1. Ba2SrGeO (space group P4/mmm): r²SCAN+rVV10 field gradient Vzz (Ba) -12.2 ×10²¹ V/m², field gradient's asymmetry (Ba) 0.02, quadrupole coupling size (Ba) 69.6 MHz, highest NQR line (Ba) 34.8 MHz, field gradient Vzz (Sr) -10.4 ×10²¹ V/m², field gradient's asymmetry (Sr) 0.00
2. cubic CsCrN2 (space group Fd-3m): DFT-r2SCAN magnetic moment 0.25 μB per atom
3. rhombohedral TlSbF6 (space group R-3m), 121Sb Mössbauer parameters: DFT-r2SCAN isomer shift against InSb (Sb) 9.87 mm/s, quadrupole coupling (Sb) 0.71 mm/s, field gradient Vzz (Sb) -1.61 ×10²¹ V/m², field gradient's asymmetry (Sb) 0.00
4. tetragonal Sc3ZrZn4 (space group P4/mmm): DFT-r2SCAN elastic constant (C11) 125 GPa, elastic constant (C12) 68.8 GPa, elastic constant (C13) 72.5 GPa, elastic constant (C33) 124 GPa, elastic constant (C44) 77.6 GPa, elastic constant (C66) 74.2 GPa
5. monoclinic BaAu2As2 (space group P21/m): DFT-r2SCAN formation energy -0.62 eV per atom
6. tetragonal Co8Al (space group I4/mmm): DFT-r2SCAN interband ε2 (0.5 eV) 126, interband ε2 (0.75 eV) 59, interband ε2 (1 eV) 38, interband ε2 (1.25 eV) 25, interband ε2 (1.5 eV) 24, interband ε2 (2 eV) 22
7. orthorhombic BaPb2Se3 (space group Immm): r²SCAN+rVV10 field gradient Vzz (Ba) -5.53 ×10²¹ V/m², field gradient's asymmetry (Ba) 0.61, quadrupole coupling size (Ba) 31.5 MHz, highest NQR line (Ba) 16.7 MHz, field gradient Vzz (Pb) 5.03 ×10²¹ V/m², field gradient's asymmetry (Pb) 0.10
8. monoclinic Y4PtInGe4 (space group C2/m): DFT-r2SCAN plasma frequency 2.07 eV, rms Fermi velocity 3.07 ×10⁵ m/s, resistivity times mean free path 38.7 ×10⁻¹⁶ Ω m², lowest plasma frequency 1.97 eV, highest plasma frequency 2.22 eV, resistivity times mean free path along best axis 34.6 ×10⁻¹⁶ Ω m²
9. tetragonal Ca2CuO2Br2 (space group I4/mmm): r²SCAN+rVV10 bulk over shear modulus 1.42, longitudinal sound speed 4.48 km/s, transverse sound speed 2.70 km/s, mean sound speed 2.98 km/s, Debye temperature 338 K, minimum lattice thermal conductivity 0.80 W/(m K)
10. monoclinic Na2Ni2B12O21 (space group C2/c): DFT-HSE06 theoretical band gap 5.44 eV
11. orthorhombic Sc3SbO7 (space group Cmcm): DFT-r2SCAN energy above hull 59 meV/atom, cohesive energy 6.23 eV/atom, density 4.86 g/cm³, formation energy with spin-orbit coupling -3.092 eV/atom
12. tetragonal Co3Pd (space group I4/mmm): DFT-r2SCAN interband ε2 (3 eV) 13, interband ε2 (5 eV) 6.6
13. orthorhombic Au8Ga3 (space group Cmmm): DFT-r2SCAN states at the Fermi level per eV per atom of its element (Au 5d) 0.11, states at the Fermi level per eV per atom of its element (Ga 4s) 0.11, states at the Fermi level per eV per atom of its element (Ga 4p) 0.40
14. tetragonal Ra2YO3Cl (space group P4/nmm): DFT-r2SCAN electrons per atom (filled shells, Y 4d) 1.4, band centre from the valence band top (filled shells, Y 4d) -1.53 eV, electrons per atom (filled shells, O 2p) 5.2, band centre from the valence band top (filled shells, O 2p) -0.88 eV, electrons per atom (filled shells, Cl 3p) 5.7, band centre from the valence band top (filled shells, Cl 3p) -2.68 eV
15. ScMnRu2 (space group P4/mmm): DFT-r2SCAN width of hyperbolic range 0.00 eV, mean interband ε2 from 800 to 2500 nm 35
16. tetragonal Y2GaSi2 (space group P4/mbm): DFT-r2SCAN shear modulus 46.8 GPa, Young's modulus 117 GPa, Poisson ratio 0.25, density 4.91 g/cm³, hydrostatic bulk modulus 75.7 GPa, universal anisotropy index 1.8